compound  space group  system  method  remark  result
low quartz (silica)  -  $\mathrm{C_{O}}$ center, charge -1, spin 1/2, about C1 symmetry, nucleus: O with 2 Si at 1.59 to 1.65 Å, 2.82 Å from the atom with the most spin  r2SCAN on HSE06 geometries  in a test radical the isotropic part was over 25% off the all-electron value  a$_{iso}$(¹⁷O) -17.3 MHz; uniaxial hyperfine constant b of the oxygen-17 nucleus (A∥ = a + 2b) -3.96 MHz
gas-phase dissociative electron attachment e⁻ + InMe2(OPh) → InMe(OPh)⁻ + CH3  -  -  r2SCAN-D4//ωB97X-D3(BJ)  not checked against measurements  E$_{th}$ (thermochemical, 0 K) 0.25 eV
zinc blende AlN with Zn on 12.5% of the cation sites and Mo on 4.17% of the cation sites  -  stress-free, one quasi-random Al40Zn6Mo2N48 cell  r2SCAN meta-GGA  not checked against measurements  cell length a 4.417 Å
amorphous oxide with a metal composition of In:Ga:Zn = 3:1:2  -  O atom (bonded to 3 In and 1 Ga; 2.82 Å from the defect) at an O vacancy holding two H (charge +2; as one H on metal and a hydroxyl; the missing O was bonded to 2 In, 1 Ga and 1 Zn; nearest metals In at 2.0 Å, In at 2.2 Å, Ga at 2.2 Å, Zn at 2.9 Å and Ga at 3.4 Å)  r2SCAN meta-GGA  not checked against measurements; a learned potential made the glass; without the cell's charged background, about 0.2 eV higher per unit of positive charge; with the core hole its sign may differ  initial-state O 1s core-level shift (CLS) from the mean O binding energy in the defect-free film 0.24 eV; O 1s BE shift (initial state only, same atom, defective minus pristine) -0.01 eV
bare Si(100), with buckled dimers (p(2×2))  -  C atom (in CH3; bonded to 3 H, and to Si of the surface) of reacted AlMe2(OiPr) (split into C4H10AlO (on Si) and CH3 (on Si)), coverage 0.85 per nm²  PBEsol ΔSCF on r2SCAN+rVV10 geometries  its lab check passed, but had no case like this; other products may be lower  BE(C 1s) relative to E$_{vac}$ of the surface prior to adsorption (single-line experimental calibration) 289.02 eV
benzotriazole adsorbed on bare Ru(0001)  -  coverage 0.99 per nm², intact  rev-vdW-DF2  -  shortest N-Ru bond length between adsorbate and surface 2.11 Å
adsorbed N$_{2}$O on clean InP(110)  -  non-dissociative adsorption, θ = 0.68 nm⁻²  HSE06-D3//r2SCAN+rVV10  the same calculation in r2SCAN+rVV10 missed its lab check; at best metastable, as a reacted form is lower in r2SCAN+rVV10  E$_{slab}$+ads − E$_{slab}$ − E$_{ads}$,free -0.37 eV
near-interfacial V_O in an amorphous HfO$_{2}$/In$_{3}$GaZn$_{2}$O$_{8}$ bilayer, both layers amorphous  -  layer: amorphous HfO$_{2}$, distance from interface 1: 3.4 Å, bonded atoms: 3 Hf  TASK  one site in one model; one charge is only metastable; not converged with the cell's size; the same calculation in HSE06 missed its lab check  +1/0 trap level above the valence band edge of amorphous In$_{3}$GaZn$_{2}$O$_{8}$ 2.73 eV
Co  P63/mmc  cleavage through a sheet of interstitial H in the (0001) plane, 38.25 H per nm² or 2 per primitive cell of the plane, neutral cell, cut between atomic planes 1.98 Å apart  GGA-PBEsol  -  decohesion energy for complete rigid separation 3.809 J/m²
O2 on S's site in free-standing monolayer 1T-HfS2  -  -  dielectric-dependent range-separated hybrid r2SCAN  depends on the cell's size; one charge is never the lowest in HSE06 (negative U); such values missed their lab check  (0/-1) defect level above the top of the valence band 2.73 eV; (0/-1) defect level below the bottom of the conduction band 0.32 eV; ε(0/-1) − E$_{vac}$ -4.76 eV
gas-phase Si$_{2}$H$_{6}$ activation by Ni(CO)$_{3}$ through oxidative addition to yield Ni(SiH$_{3}$)$_{2}$(CO)$_{3}$  -  -  transition-state theory with Eckart tunneling on PBE0-D3(BJ)//ωB97X-D3(BJ)  the same calculation in ωB97M-V missed its lab check on rates; may be far slower at low pressure  log10 k at 100 °C (high-pressure limit, k in cm³ molecule⁻¹ s⁻¹) -15.2; log10 k at 200 °C (high-pressure limit, k in cm³ molecule⁻¹ s⁻¹) -14.9; log10 k at 300 °C (high-pressure limit, k in cm³ molecule⁻¹ s⁻¹) -14.7; log10 k at 400 °C (high-pressure limit, k in cm³ molecule⁻¹ s⁻¹) -14.5
isolated neutral Na–Lu atom pair  -  unrestricted formalism, lowest electronic state obtained  scalar-relativistic LDA  unlike r2SCAN's  N↑ − N↓ at 3 Å separation 0.00
the gas-phase dissociation BF2(NH3) → BF(NH3) + F  -  -  B2GP-PLYP-D3(BJ)//ωB97X-D3(BJ)  not checked against measurements; a ligand is only loosely held, with no true bond  bond dissociation energy (BDE) at 0 K 5.60 eV
wurtzite GaN  P63mc  Bi on Ga's site, neutral  r2SCAN meta-GGA  -  nearest-neighbor Bi–N distance (3 N atoms) 2.27 Å; k$_{stretch}$(Bi–N) for the 3 nearest N atoms 8.6 eV/Å²; Bi–N distance (4th nearest N atom) 2.31 Å; Bi–N stretching force constant for the 4th nearest N atom 6.8 eV/Å²
amorphous GaZnO_x (Ga/Zn = 2/1)  -  Zn atom (bonded to 4 O at 1.91 to 2.02 Å), defect-free, melt-quenched sample 2  r2SCAN meta-GGA  such values missed their lab check; a learned potential made the glass  QCC C_Q for Zn-67 21.1 MHz; EFG asymmetry parameter η 0.17
reaction MoH2Cp2* → MoH2(Cp)* + (Cp)* on Mo(110) precovered with 11.4 O per nm²  -  slab cell with a surface area of 1.75 nm²  harmonic transition-state theory on optB88-vdW//rev-vdW-DF2  the same calculation in rev-vdW-DF2 missed its lab check on clean surfaces' barriers; the layer has a lower arrangement that the search missed; the barrier may be far too high, as the path may not begin at the reactant's lowest pose; may be too fast, as any rise to the separated fragments isn't counted  log10 of the forward rate coefficient in s⁻¹ at 200 °C -4.6; log10 of the forward rate coefficient in s⁻¹ at 300 °C -1.4; log10 of the forward rate coefficient in s⁻¹ at 400 °C 0.9; common logarithm of the reaction probability per surface collision from the gas phase at 300 °C, layer blocking not included -4.8
B19 MoRh  -  -  TASK  not checked against measurements; the lattice has imaginary phonons at 295 K in one or more functionals  product of bulk resistivity and electron mean free path for current along a, with constant mean free path 6.67 ×10⁻¹⁶ Ω m²; (ρ₀λ)_b, constant mean free path 5.17 ×10⁻¹⁶ Ω m²; product of bulk resistivity and electron mean free path for current along c, with constant mean free path 7.30 ×10⁻¹⁶ Ω m²; direction-averaged ρ₀λ product (constant mean free path approximation) 6.24 ×10⁻¹⁶ Ω m²
4H polytype of SiC (P6₃mc) with tin substituted for 6.25% of its silicon atoms (3.0×10²¹ dopants per cm³)  -  neutral dopant in a periodic supercell, hexagonal site with 4 C neighbors, undoped r2SCAN lattice parameters, 3m site symmetry, without SOC  r2SCAN meta-GGA  not checked against measurements; another form is close in energy, and other methods may prefer it  scattering potential of the dopant for conduction electrons (product of cell volume and r.m.s. matrix element, wave vector change 1.18 Å⁻¹, 0.00 eV from the band edge) 20 eV Å³
the second intermediate in the aqueous cleavage of the Si-N bond of Si(NHSiH3)(OSiH3)(OH)-NHSiH3 (a cluster model of silicon oxynitride) by F⁻  -  3 further explicit waters, etchant at 1 mol/L, associative path; at this point: adduct  ωB97M-V/SMD//B3LYP-D4  -  Si(central)–N(leaving) Wiberg index 0.40; intrinsic atomic orbital (IAO) charge on the Si center 1.83 e; partial charge on the leaving nitrogen from intrinsic atomic orbital analysis -0.95 e; WBI of the newly formed Si–F bond 0.47
[Pd(NH$_{3}$)$_{3}$(H$_{2}$O)]²⁺(aq) + NH$_{3}$(aq) ⇌ [Pd(NH$_{3}$)$_{4}$]²⁺(aq) + H$_{2}$O  -  -  LC-ωPBE-D3(BJ)/SMD//B3LYP-D4 with no outer waters  the same calculation in ωB97M-V/SMD missed its lab check; the method's mean absolute error on like measurements is 8.8 log units  lg K for complex formation at 25 °C 10.3
solid Ru(C11H17)(C7H5F6) (C11H17 has SMILES CCc1c(C)c(C)[c-](C)c1C, C7H5F6 has SMILES C=C(C=C([CH2-])C(F)(F)F)C(F)(F)F)  -  molecular crystal, P21, Z = 2 (primitive cell)  PBE0-D4//rev-vdW-DF2  the same calculation in rev-vdW-DF2 missed its lab check on differences between like compounds  static-lattice sublimation energy 87.1 kJ mol⁻¹; heat of sublimation at 298 K (approximated as static energy − 2RT) 82.2 kJ mol⁻¹; D4 London dispersion contribution to the sublimation energy (no vibrations) 108.5 kJ mol⁻¹
TaNi2  I4/mmm  r2SCAN structure  PBEsol + Boltzmann transport with a constant mean free path  the same calculation in r2SCAN missed its lab check; the lattice has imaginary phonons at 295 K in one or more functionals  Hall carrier density at 295 K from the absolute value of the average Hall coefficient 6.52 ×10²² cm⁻³; Hall mobility μ$_{H}$ at 295 K per nanometer of mean free path 0.736 cm²/(V s)
InSb (indium antimonide)  -  $\mathrm{F_{i}}$ center  DD-RSH-CAM  a lower state may be missing; a charge may not be stable; a further charge may be stable; this method missed its lab check  upper limit of the stable charge-state range 1 e; lowest stable charge state q -1 e
beta-Si3N4  P63/m  B on Si's site next to interstitial H, net spin 0 μB at charge 0 and 1 μB at charge -1, in a metastable form at charge 0  DD-r2SCAN  a lower electronic state was found; one charge is never the lowest (negative U); the carrier changes its orbital on the way; one vibration describes it poorly; such barriers missed their lab check, and real ones can be far lower  classical barrier to hole trapping by the defect in charge state -1, from configuration-coordinate curves 0.04 eV
alpha-LuAlB$_{4}$  -  structure optimized with r2SCAN, axes chosen so that b > a > c  r2SCAN + spin-orbit coupling  -  average carrier speed at the Fermi level 7.89 ×10⁵ m/s
an isolated pair of neutral Ga and Lu atoms  -  lowest electronic state found, spin-unrestricted  scalar-relativistic CCSD(T)  unlike r2SCAN's  N↑ − N↓ at 1.5 Å separation 0.00
one Fe atom on a free-standing pristine SnS$_{2}$ monolayer with the octahedral 1T structure  -  at the transition state for crossing the sheet  r2SCAN+rVV10  -  E$_{def}$(sheet) 3.30 eV
organosilicate glass (SiCOH) with CH3/Si = 2/3 (Si$_{27}$C$_{18}$O$_{45}$H$_{54}$ model)  -  reaction Si-O + H2S → Si-SH + H-O of one molecule with one Si-O bond, one bond chosen as representative, 1.63 Å long, coordination 3 O + 1 C at the attacked Si and 2 Si at the leaving O, angle at that O 148°  PBE0-D3(BJ) on r2SCAN+rVV10 geometries  barely checked against measurements; the glass is a bond-switching model; probably about 0.2 eV too low, to judge by coupled cluster on molecules  energy of the transition state with respect to the separated reactants (free molecule and glass) 2.01 eV; barrier to reaction from the molecule's energetically most favourable state beside the bond 2.05 eV
BHOH* dissociation into BH* and OH* on W(110)  -  -  rev-vdW-DF2  -  d(B–O) at the transition state for the bond being cleaved 2.07 Å; magnitude of the imaginary frequency at the transition state in the rigid-slab approximation 311 cm⁻¹; total net Bader charge of the adsorbed species in the TS geometry -0.93 e; ZPE difference between transition state and initial state -0.05 eV
decomposition of adsorbed HCN to adsorbed CH and adsorbed N on the silicon-terminated (10-11) face of hexagonal MoSi$_{2}$  -  -  optB88-vdW//rev-vdW-DF2  not checked against measurements  energy change of the surface reaction, each species adsorbed on its own 0.16 eV
t-Hf$_{0.5}$Zr$_{0.5}$O$_{2}$:Dy (P42/nmc) with 12.5% Dy on the cation sublattice and 3.12% charge-compensating V_O on the O sublattice  -  fully relaxed, single Hf$_{14}$Zr$_{14}$Dy$_{4}$O$_{62}$ SQS  GGA-PBEsol  the same calculation in r2SCAN+rVV10 missed its lab check; the tetragonal cell is distorted, and is tetragonal only on average; nearer to cubic than to tetragonal  E − E_Pca2_1 -23.0 meV per formula unit
gaseous AlMe2(OCH2CF3)  -  name: dimethyl(2,2,2-trifluoroethoxo)aluminium  ωB97X-D3(BJ)  -  r(Al-C) (center to ligand) 1.940 Å; distance between Al and O 1.722 Å; C-Al-C bond angle 126 deg; min ∠C-Al-O 116 deg; largest C–Al–O bond angle 119 deg